DFT results

## OH-terminated α-cristobalite SiO2(101) with 4.9 single Si-OH groups per nm², band of the bend of OH bonded to Si (mixed with the Si-O stretch of OH bonded to Si; motion of the slab's own bonds; one mode per cell) at the reacting site before the step O-H* + Hf(MeCp)2Me(OMe) → O-Hf(MeCp)2(OMe)* + CH4, cell area 1.6 nm²
rev-vdW-DF2 results
remark: such values missed their lab check in r2SCAN+rVV10
harmonic vibrational wavenumber ν̃: 976 cm^-1

## initially bare Cu(111), after adding 9.1 Cl per nm², one impact of a neutral 25 eV Ar atom, incident along the normal, aimed at a point 0.1 Å from the highest Cu atom, on a line that passes 1.83 Å from Cl 1.6 Å above the top and 1.97 Å from Cl 1.6 Å above the top, slab at 0 K, depths below the host's highest atom, negative above it
r2SCAN molecular dynamics results
remark: one trajectory, not a mean
projectile kinetic energy at 1.2 fs: 25.02 eV
projectile kinetic energy at 7.1 fs: 24.85 eV
projectile kinetic energy at 13.1 fs: 23.80 eV
projectile kinetic energy at 19.3 fs: 19.85 eV
projectile kinetic energy at 26.5 fs: 12.70 eV
projectile kinetic energy at 38.6 fs: 1.65 eV

## Zn2SnO4 (P4122) with substitutional Mo_Zn on 3.12% of Zn sites, 7.7×10²⁰ /cm³, periodically repeated neutral dopants, site with 6 O neighbors, r2SCAN lattice constants of the pristine host, no SOC
r2SCAN results
remark: not checked against measurements
impurity scattering potential for electrons (rms matrix element times cell volume) at q = 0.63 Å⁻¹ and 1.11 eV from the conduction band edge: 16 eV Å³

## one Ne atom on free-standing graphene with a trivacancy
RPBE-D3(0) on r2SCAN+rVV10 geometries results
remark: r2SCAN+rVV10 missed its lab check on the few such cases measured; partly strain, at r2SCAN+rVV10's lattice constant
energy at the translocation transition state relative to the isolated gas species and membrane: 3.18 eV

## an extra La atom in amorphous CaMgSi2O6, charge +3, mean over cells
r2SCAN+rVV10 on r2SCAN geometries results
remark: not checked against measurements; a learned potential made the glass; a lower path may be missing
energy barrier to migrate 10 Å from the most stable site: 3.84 eV

## bilayer of GaSe-type Ga2SSe (Se-Ga-Ga-S from the bottom) on GaS sliding from AbbA BccB to AbbA CaaC stacking, site order bottom to top, uppercase = anion, coherently strained layers
r2SCAN+rVV10 results
remark: not checked against measurements
in-plane lattice constant: 3.618 Å
ε_biax(GaS layer): 1.18 %
biaxial strain of the GaSe-type Ga2SSe (Se-Ga-Ga-S from the bottom) layer: -1.25 %
magnitude of the electrostatic potential step across a lone GaSe-type Ga2SSe layer on this lattice: 0.214 V
change in the electrostatic potential rise from the vacuum below to the vacuum above: 26.0 mV
switchable out-of-plane polarization P_2D (half the absolute change in dipole per area): 0.115 pC/m

## amorphous In-Ga-Zn oxide (In:Ga:Zn = 5:1:6), Ga atom (bonded to 4 O; 3.88 Å from the defect) at an O vacancy with one H 2.6 Å away (charge -1; as H on metal; the missing O was bonded to 2 In and 2 Zn; the metals nearest to the vacant site are In at 1.6 Å, In at 1.9 Å, Zn at 2.6 Å, Zn at 2.7 Å and Zn at 2.9 Å)
HSE06 on r2SCAN geometries results
remark: such values missed their lab check; a learned potential made the glass; it may ionize in a larger cell; metals trap two of the electrons, and in HSE06 such forms are almost never as stable as charge +1
⁷¹Ga QCC (C_Q): 21.3 MHz

## Si (elemental silicon), Pt at a substitutional site neighboring interstitial Na, energetically preferred configuration in each charge state
r2SCAN results
remark: the spin is unsure
Ω_rel for q = -1 with E_F at the valence-band maximum: 12.5 Å3
relaxation volume in charge state -1 with the Fermi level at the conduction band minimum: 15.4 Å3
min. slope of formation energy vs. (001) biaxial tensile strain across orientational variants of the defect, q = -1, E_F = VBM: -254 meV/%
largest (most positive) strain derivative of the formation energy among defect orientations, (001) biaxial tension, charge state -1, Fermi level at the valence band maximum: -17 meV/%
strain sensitivity of the defect formation energy under [110] uniaxial tensile stress, signed minimum over orientations (q = -1, Fermi level at VBM): -124 meV/%
maximum strain derivative of the defect formation energy over orientations, uniaxial tension along [110], charge state -1, Fermi level at the VBM: -8 meV/%

## reaction Al(N(CH3)2)3* → Al(N(CH3)2)2* + N(CH3)2* on Al/Ni-terminated NiAl(110) precovered with 1.2 iPr-dad per nm², 1.64 nm² cell, iPr-dad: 1,4-diisopropyl-1,4-diazabutadiene
RPBE//rev-vdW-DF2 results
TS energy shift, covered minus clean surface, gas-referenced: 2.04 eV

## AlN (aluminium nitride) in P6_3mc, H replacing N at a mixed edge–screw threading dislocation with an a+c Burgers vector, 1/3⟨11-23⟩ dislocation on (1-100), line parallel to [0001], energetically preferred core among those found, defect–defect distance along the line 10.0 Å
r2SCAN results
shortest interatomic distance from H in the bulk crystal (charge state +2): 2.02 Å
q_Löwdin(H), bulk, defect charge +2: -0.23 e

## O interstitial near the amorphous HfO2/amorphous Al2O3 interface, a-Al2O3, distance to interface 2 = 0.3 Å, q = 0: bonds to 2 Al + 1 Hf, q = -2: bonds to 2 Al + 1 Hf
TASK results
remark: one site in one model; shallow levels aren't counted; includes a wider rearrangement of the stack; the defect moves or rebonds away from this site
thermodynamically stable charge state with E_F at the valence band maximum of amorphous HfO2: 0.00 e
charge state of lowest formation energy at the conduction band minimum of amorphous HfO2: -2 e

## α-AlF3(01-12) at its fivefold-coordinated site, ligand transfer F* + In(CH3)3 → CH3* + InF(CH3)2, which hands CH3 to a top Al atom (originally bonded to 5 F), 1.92 nm² surface cell
ωB97M-V//r2SCAN+rVV10 results
remark: not checked against measurements
adsorption energy before reaction (negative if bound): -1.77 eV
reaction energy at infinite separation of both reactants and products: 1.53 eV
reaction energy before product desorption, relative to the separated reactants: -1.32 eV
energy to desorb the gaseous product: 2.84 eV